DFT-HSE06 predicts that samarium aluminate perovskite (remark: 4f moments left out) has a magnetization M of 0.00 Bohr magnetons per atom. r2SCAN+rVV10 predicts that RbCN₃H₄ [Pnma] has a magnetization M of 0.00 Bohr magnetons per atom. r2SCAN+rVV10 predicts that BaAu₂As₄ [Fddd] has a magnetization M of 0.00 Bohr magnetons per atom. DFT-r2SCAN gives Mn2Ni2GeSi [Pmc21] a magnetization M of 1.05 Bohr magnetons per atom. DFT-r2SCAN predicts that MgNb2O6 [P21/c] has a magnetization M of 0.00 Bohr magnetons per atom. r2SCAN+rVV10 predicts that NiAs-type PtSb [P6₃/mmc] has a magnetization M of 0.00 Bohr magnetons per atom. DFT-r2SCAN gives La₅Cu₆ [Cmmm] (remark: the magnetic order is undecided) a magnetization M of 0.09 Bohr magnetons per atom. DFT-r2SCAN gives Y₄AlN₃ [P6₃/mmc] a magnetization M of 0.00 Bohr magnetons per atom. DFT-r2SCAN gives LuFeC₂ [Amm2] (remark: the magnetic order is undecided) a magnetization M of 0.42 Bohr magnetons per atom. DFT-r2SCAN predicts that NbNiB₂ [Pnma] has a magnetization M of 0.00 Bohr magnetons per atom. DFT-r2SCAN predicts that La3AgN [Cmcm] has a magnetization M of 0.00 Bohr magnetons per atom. r2SCAN0 gives TlSr₂₃Zr₄O₃₂ [Cmmm] (remark: the magnetic order is undecided) a magnetization M of 0.02 Bohr magnetons per atom. DFT-r2SCAN predicts that ThAl₄C₄ [P3̄m1] has a magnetization M of 0.00 Bohr magnetons per atom. DFT-r2SCAN gives Heusler ScPd2Al [Fm-3m] a magnetization M of 0.00 Bohr magnetons per atom. r2SCAN+rVV10 predicts that LaY₇O₁₂ [C2/c] has a magnetization M of 0.00 Bohr magnetons per atom. r2SCAN+U predicts that CaZn(CO3)2 [R-3] has a magnetization M of 0.00 Bohr magnetons per atom. DFT-r2SCAN predicts that K₂NpO₄ [I4/mmm] has a magnetization M of 0.00 Bohr magnetons per atom. r2SCAN+rVV10 gives LiInTeS [I212121] a magnetization M of 0.00 Bohr magnetons per atom. DFT-r2SCAN gives TiWSi [P6̄2m] a magnetization M of 0.00 Bohr magnetons per atom. DFT-r2SCAN predicts that ThCr₂Ge₂C [P4/mmm] has a magnetization M of 0.00 Bohr magnetons per atom. r2SCAN+U+rVV10 gives pyrophanite (manganese titanate) [R3̄] a magnetization M of 0.00 Bohr magnetons per atom. DFT-HSE06 gives SrTa₄O₁₁ [P6₃22] a magnetization M of 0.00 Bohr magnetons per atom. DFT-r2SCAN predicts that Ba4Au7ScF32 [P1] has a magnetization M of 0.00 Bohr magnetons per atom. r2SCAN+rVV10 gives Er₄Sb₃Se [R3̄m] (remark: 4f moments left out) a magnetization M of 0.00 Bohr magnetons per atom.